Computed values

According to r²SCAN+rVV10, ZrGe3Se3S2 in P3m1 has a magnetization M of 0.00 μB per atom.
According to PBE, Gd2Pb in P6_3/mmc has a magnetization M of 5.20 μB per atom.
At the PBE level, LiRhSn4 in I4/mcm shows a magnetization M of 0.00 μB per atom.
At the HSEsol level, NaAgSiS3 in Cc shows a magnetization M of 0.00 μB per atom.
At the PBE level, CsBaSnSbTe2 in Cmcm shows a magnetization M of 0.00 μB per atom.
According to r²SCAN+D4, bismuth oxysulfide in Pnnm has a magnetization M of 0.00 μB per atom.
At the r2SCAN level, Rb2Yb2Pt7 in P-3m1 shows a magnetization M of 0.05 μB per atom.
According to r2SCAN, CaNbN2 in P4/nmm has a magnetization M of 0.00 μB per atom.
At the r2SCAN level, U2Ni21B6 in Fm-3m (remark: the magnetic order is undecided) shows a magnetization M of 0.03 μB per atom.
At the r²SCAN+rVV10 level, CuAl4As3S2 in I-4m2 shows a magnetization M of 0.00 μB per atom.
At the r²SCAN+rVV10 level, rock-salt BaSe in Fm-3m shows a magnetization M of 0.00 μB per atom.
At the r2SCAN level, MnCuH2 in P4/mmm shows a magnetization M of 0.00 μB per atom.
At the r²SCAN+rVV10 level, cesium aluminum chloride in I4/mcm shows a magnetization M of 0.00 μB per atom.
At the rev-vdW-DF2 level, AlSCl in P3m1 shows a magnetization M of 0.00 μB per atom.
At the r2SCAN level, ordered GeSe0.5S1.5 in C2 shows a magnetization M of 0.00 μB per atom.
According to r2SCAN, zinc-blende ZnTe has a magnetization M of 0.00 μB per atom.
At the r2SCAN level, AcCdInO4 in P2_1/c shows a magnetization M of 0.00 μB per atom.
At the r2SCAN level, MnRuOs3 in Pmma shows a magnetization M of 0.00 μB per atom.
At the r2SCAN level, Ra2SrMoO6 in I4/m shows a magnetization M of 0.00 μB per atom.
At the PBE level, CsWCl6 in C2/c shows a magnetization M of 0.12 μB per atom.
At the r²SCAN+rVV10 level, Rb2PdI2Br4 in I4/mmm shows a magnetization M of 0.00 μB per atom.
According to PBE, B27 iron monoboride has a magnetization M of 0.58 μB per atom. As measured, it has a saturation moment per atom of 0.56 μB (extrapolated to 0 K).
According to r2SCAN, KCrMo2O8 in P-3m1 has a magnetization M of 0.00 μB per atom.
At the r2SCAN level, PbFCl-type yttrium sulfide fluoride shows a magnetization M of 0.00 μB per atom.